formula	case	method	result
the first intermediate in the aqueous cleavage of the Si-O bond of Si(OH)F2-OSiH3 (a cluster model of SiO2) by F⁻	6 further explicit waters, etchant at 1 mol/L, associative path; at this point: adduct	B3LYP-D4/C-PCM	r(Si–O_leaving) 1.675 angstrom
[Si(CH<sub>3</sub>)<sub>3</sub>(OCH<sub>3</sub>)···Si(NH<sub>2</sub>)(OSiH<sub>3</sub>)<sub>3</sub>]‡ transition state on the gas-phase pathway to Si(CH<sub>3</sub>)<sub>3</sub>(NH<sub>2</sub>) + Si(OCH<sub>3</sub>)(OSiH<sub>3</sub>)<sub>3</sub>	singlet path; second reactant: a molecular model of an amino group on oxide; surface modeled: silicon oxynitride	ωB97X-D3(BJ)	forming Si–O bond length 1.84 angstrom; MBO(Si···O) for the bond being formed 0.74